Calculated properties

AsGaIn≡As• centre near the interface of Al$_2$O$_3$ on As-terminated In$_{0.5}$Ga$_{0.5}$As(001), 1.4 Å into the In0.5Ga0.5As from interface 2, the lower As-terminated (001) face of In0.5Ga0.5As against Al2O3, total charge 0, reaction: among the atoms of As-H + HF, a step that breaks As-H, As-H and Al-F and forms As-F and H-H by RPBE (remark: one path at one site in one model; the end is hardly a minimum; not checked against measurements) => relative energy of the final state (zero = neutral passivated site alone + HF gas) 0.85 eV